Calculated properties

Q: What does r2SCAN give for WMoO6 [P3]?
A: The density is 5.22 g/cm³, the decomposition energy ΔEd (compound minus competing phases) is 11 meV/atom and the cohesive energy of the solid is 6.01 eV atom⁻¹.

Task: estimate the G0W0 with spin-orbit coupling result for SrBeBiH [R-3m].
Answer: calculated electronic band gap 0.89 eV

Task: estimate the r2SCAN result for Sm2BiSbO7 [C2221].
Answer: enthalpy of formation -2.58 eV atom⁻¹

Task: estimate the r2SCAN result for Ta2Nb3Ni17TlSb2 [P4/mmm].
Answer: shear modulus μ 52 GPa and Young's modulus E 135 GPa

Task: estimate the a learned potential (on structures that it relaxed and DFT didn't) result for CaIrSi [P4/nmm] (ion: Ca, by: vacancy, directions: 1).
Answer: activation energy for calcium migration by the vacancy mechanism along the most favourable path, from a machine-learned interatomic potential 1.31 eV

Q: What does r²SCAN+rVV10 give for NaPtGa2 [Cmcm]?
A: The calculated electronic band gap is 0.00 eV.

Q: What does r2SCAN give for Zn9In(CN2)10 [P1] (no spin)?
A: The density is 3.43 g/cm³ and the cohesive energy of the solid is 4.80 eV atom⁻¹.

Task: estimate the r²SCAN+U result for Gd7Cu16WO32 [C2] (remark: the magnetic order is undecided).
Answer: largest atomic magnetic moment 6.87 μ_B

Q: What does r2SCAN give for Ag3TaS4 [I-42m]?
A: The bulk modulus B0 is 55 GPa.

Task: estimate the r2SCAN result for Ta6Ni16Ge3As4 [I4/mmm].
Answer: enthalpy of formation -0.34 eV atom⁻¹

Q: What does r2SCAN give for BaIrGe3 [Cmcm]?
A: The calculated electronic band gap is 0.00 eV.

Q: What does r2SCAN give for Ti3Cu2O [P4132] (remark: the magnetic order is undecided)?
A: The magnetic moment per atom is 0.00 μB per atom.

Q: What does r2SCAN give for BaGd3YSi3O13 [P63]?
A: The enthalpy of formation is -3.50 eV atom⁻¹.

Task: estimate the HSE06 result for PbCu2GeS4 [P3121].
Answer: atomic volume 21.1 Å³ per atom

Q: What does r²SCAN+rVV10 give for a (100)-oriented Ba2BiScO6 surface [Fm-3m] (against: water) (remark: from the mean of two faces 1.6 eV apart; about 1.2 eV more on a face of like energy)?
A: The semi-local DFT ionization potential (IP) is 5.05 eV and the electron affinity (semilocal DFT) is 2.62 eV.

Q: What does PET-MAD, on structures that it relaxed and DFT didn't give for the (10-10) surface of V4P3S [P63/mmc] (remark: on the PS side of (10−10), next to P and V)?
A: The activation energy for dissociative chemisorption of H2(g) (ML potential energies and geometries) is 0.25 eV, the activation energy for H2* dissociation (ML potential energies and geometries) is 0.45 eV, the energy of the H2 dissociation transition state, optimised and evaluated with a machine-learned interatomic potential is 0.25 eV and the co-adsorption energy of neighbouring H2 fragments from a machine-learning interatomic potential at its own optimised geometries is -0.45 eV.

Q: What does r²SCAN+rVV10 give for NaSiTe2 [P21]?
A: The density is 3.83 g/cm³, the decomposition energy ΔEd (compound minus competing phases) is 74 meV/atom and the cohesive energy of the solid is 3.20 eV atom⁻¹.

Task: estimate the r2SCAN result for scheelite-type silver pertechnetate [I41/a].
Answer: density 5.52 g/cm³, decomposition energy ΔEd (compound minus competing phases) -154 meV/atom and cohesive energy of the solid 4.64 eV atom⁻¹

Task: estimate the r2SCAN result for ReCoOs2 [Pmmn].
Answer: density 19.57 g/cm³, cohesive energy of the solid 7.12 eV atom⁻¹ and electronic density of states at the Fermi level N(EF) 0.467 per eV per atom

Task: estimate the r2SCAN result for a (100)-oriented Hf2Os4SnSi surface [P4/mmm] (remark: may be polar).
Answer: specific surface energy 2.29 J/m^2

Q: What does r²SCAN+rVV10, averaged at 300 K give for cadmium hydroxyfluoride [Pnma]?
A: The mean hole effective mass mh* is 1.81 mₑ.

Task: estimate the r2SCAN result for a (10-1)-oriented Sc2ZrMoN4 surface [P-1].
Answer: workfunction 2.34 eV

Task: estimate the r2SCAN result for RbNaHo2O4 [P-6m2].
Answer: atomic volume 15.2 Å³ per atom

Q: What does r2SCAN give for ilmenite-type calcium metaplumbate?
A: The atomic volume is 14.5 Å³ per atom.